First-principles data

Within r2SCAN+rVV10, Pd4 Rb2 Se17 U6 [P4/mnc, #128] is found to have a volume per atom of 26 Å3/atom.